At the r2SCAN+U+rVV10 level, Mn(H2PO4)2 in C2/c shows a ρ of 2.92 g cm⁻³ and a decomposition energy (negative if stable) of 24 meV atom⁻¹.
At the DFT-r2SCAN level, Zr4Ge4Si in Pmmn shows a ρ of 6.87 g cm⁻³, a decomposition energy (negative if stable) of 37 meV atom⁻¹, a cohesive energy (E_coh) of 5.55 eV atom⁻¹ and a density of states at the Fermi energy of 0.26 per eV per atom.
At the r2SCAN+rVV10 level, a neutral Bi vacancy in Na3Bi3Se4S2 in P-3m1 shows a vacancy-induced Δμ_tot of 1 μ_B.
At the DFT-r2SCAN level, Hf2SiAs3 in P-4m2 shows a ρ of 9.33 g cm⁻³, a cohesive energy (E_coh) of 5.13 eV atom⁻¹ and a density of states at the Fermi energy of 0.267 per eV per atom.
At the r2SCANh level, Ag15Pd2Ir15S32 in Pm shows a bandgap calculated with spin–orbit coupling (SOC) of 1.07 eV and a decomposition energy (negative if stable) of 19 meV atom⁻¹.
At the DFT-r2SCAN level, the (001) surface of Ni4Zn3Sn in C2/m (slab: large) shows a r²SCAN adsorption energy of H of -0.34 eV, a r²SCAN adsorption energy of O of 0.76 eV and a r2SCAN adsorption energy of H relative to that of O of -1.11 eV.
At the HSE06+D3 level, GaSCl in R3m shows a ΔH_f of -1.05 eV atom⁻¹.
At the DFT-HSE06 level, Mn3Ga2O8 in C2/m shows a V/N of 10.8 Å³/atom.
According to DFT-r2SCAN, Ni6RuPt5 in P4/mmm has a ρ of 15.32 g cm⁻³, a decomposition energy (negative if stable) of 42 meV atom⁻¹, a cohesive energy (E_coh) of 5.29 eV atom⁻¹ and a density of states at the Fermi energy of 0.97 per eV per atom.
According to r2SCANh, Zn3Be8GaTe12 in P1 has a V/N of 24.6 Å³/atom.
At the DFT-r2SCAN level, the (001) facet of Re5Fe2Al3Sb2 in I4mm (remark: on the first side of (001), next to Sb) shows an E_a(H2(g) dissociative adsorption, r2SCAN) of 2.19 eV, a TS energy for H2 bond scission calculated with the r2SCAN meta-GGA of 2.19 eV and a r²SCAN co-adsorption energy of adjacent H2 fragments of 1.85 eV.
According to DFT-r2SCAN, In2SnO5 in Pnma has a ρ of 7.07 g cm⁻³, a decomposition energy (negative if stable) of 77 meV atom⁻¹ and a cohesive energy (E_coh) of 4.56 eV atom⁻¹.
According to DFT-HSE06, Al2GeS in I-42d has a ΔH_f of -0.48 eV atom⁻¹.
At the r2SCAN, against HSE06's band edges level, P on S's site in Na2Li2Zn3S5 in R3m shows an acceptor CTL w.r.t. VBM of 0.90 eV, a depth ΔE of the deepest defect level from the closer of E_c and E_v of 0.90 eV and a classical carrier capture barrier ΔE_b of 1.64 eV.
At the DFT-r2SCAN level, the (001) facet of Ta2N3 in P-4m2 shows a surface energy γ of 1.65 J m⁻².
At the DFT-HSE06 level, Hf2TiSnO8 in P2 shows a calculated smallest direct band-gap energy E_g,dir of 5.04 eV and a bandgap calculated with spin–orbit coupling (SOC) of 4.97 eV.